[DD-r²SCANH with spin-orbit coupling] RbBi2F7 [C2, no. 5]: bandgap difference (lowest direct − fundamental, DD-r2SCANH) = 0.14 eV
[DD-r²SCANH] K3NCl6 [C2/m, no. 12]: bandgap difference (lowest direct − fundamental, DD-r2SCANH) = 0.00 eV
[DD-r²SCANH with spin-orbit coupling] CsKCdO2 [C2/c, no. 15]: bandgap difference (lowest direct − fundamental, DD-r2SCANH) = 0.02 eV
[DD-r²SCANH] Mg(SO3F)2·2H2O [P21/c, no. 14]: bandgap difference (lowest direct − fundamental, DD-r2SCANH) = 0.05 eV
[DD-r²SCANH] KScSi2O5(OH)2 [P21, no. 4]: bandgap difference (lowest direct − fundamental, DD-r2SCANH) = 0.06 eV
[DD-r²SCANH with spin-orbit coupling] BaCu2ThSe4 [Cm, no. 8]: bandgap difference (lowest direct − fundamental, DD-r2SCANH) = 0.14 eV
[DD-r²SCANH with spin-orbit coupling] Na2CuAlAs2 [Ibam]: bandgap difference (lowest direct − fundamental, DD-r2SCANH) = 0.00 eV
[DD-r²SCANH with spin-orbit coupling] LuYCl6 [Cc, no. 9]: bandgap difference (lowest direct − fundamental, DD-r2SCANH) = 0.18 eV